Ti5C4O (space group R-3m), neutral C vacancy (site 2 of 2), 40-atom cell
functional: r²SCAN+rVV10
DOS within ~0.4 eV of E_F: 0.320 states/eV per atom